{"compound": "gaseous 4-MeC6H4NH2", "system": "name: 4-methylaniline", "method": "binary-encounter-Bethe (BEB) theory on G0W0 levels//ωB97X-D3(BJ)", "remark": "not checked against measurements", "total ionization cross section at an incident electron energy of 50 eV [Å²]": 19.1, "total ionization cross section at an incident electron energy of 70 eV [Å²]": 20.1, "total ionization cross section at an incident electron energy of 100 eV [Å²]": 19.4, "total ionization cross section at an incident electron energy of 200 eV [Å²]": 15.3, "total ionization cross section at an incident electron energy of 500 eV [Å²]": 8.91, "total ionization cross section at an incident electron energy of 1000 eV [Å²]": 5.39}
{"compound": "NaTaO3 perovskite", "system": "-2% biaxial strain in the (110) film plane, Pnma symmetry", "method": "r2SCAN+rVV10", "remark": "not checked against measurements", "strain energy relative to the unstrained cell [meV per formula unit]": 32.1, "avg. in-plane stress (tensile +, compressive −) [GPa]": -5.3}
{"compound": "S/Mo(100) at a coverage of 5.1 atoms/nm²", "system": "recoil ejection of S from the surface, momentum imparted along the outward normal to the topmost atom, S, held to the surface by 5 S-Mo bonds, 0.79 nm² surface cell at 0 K", "method": "DFT (r2SCAN)", "remark": "this method missed its lab check on differences between elements' cohesive energies", "energy to remove a neutral S atom to infinity without relaxation [eV]": 6.91}
{"compound": "an interstitial O2 molecule in amorphous In-Ga oxide (In:Ga = 2:1)", "system": "at a site beside a void where it rests at charge 0 as a triplet O2 molecule, with O bonded to In at 2.33 Å, In at 2.52 Å, and O bonded to In at 2.64 Å, In at 2.65 Å", "method": "HSE06 (relaxed in HSE06)", "remark": "a learned potential made the glass; not checked against measurements, and a related check on crystals missed; one site in one model", "E_CBM - E(-1/-2) [eV]": 0.82}